Simulation summary

Formula	Symmetry	System	Functional	Remark	WF [eV]
RhCoCuAl₃(0 1 0)	Amm2, #38	6.2 Å slab	PBEsol	-	4.81
Ag₄Cu₃(1 0 0)	I4mm, #107	7.1 Å slab	HISS	-	4.20
AuSb(11-20)	R-3m, #166	6.1 Å slab	r2SCAN	-	4.69
La₃Zn₂Al	-	(110) film, ~13 Å thick	optB88-vdW	-	2.52
ordered Zr₀.₅Ti₀.₅C(11-20)	R-3m, #166	6.4 Å slab	LDA	-	3.63
RuNi2Cu2	R-3m	(11-20) surface, 6.4 Å film	PBEsol+SOC	-	4.64
AuAg₄In(11-20)	P3m1, #156	5.9 Å slab	HSEsol	-	4.33
In₂Te(0001)	P-3m1, #164	16.6 Å slab	LDA	-	4.16
Ti₃Zn₂Ga(1 1 0)	P4/mmm, #123	4.0 Å slab	LDA	-	3.59
Ti₃Ir₂Ge₃(10-10)	P-62m, #189	18.3 Å slab	SOGGA	-	4.62
U2Pt2In	P4/mbm	(100) surface, 11.5 Å film	PBEsol	not the ground state	3.34
Cs₄PtO₄(1 0 0)	I4/m, #87	8.5 Å slab	PBEsol	-	1.79